Within r2SCAN+rVV10, monoclinic BiInSn4 (space group C2/m, no. 12) is found to have a formation energy from the elements of 0.15 eV/atom.
Within r2SCAN, orthorhombic AuScZn (space group Cmcm, no. 63) is found to have a formation energy from the elements of -0.67 eV/atom.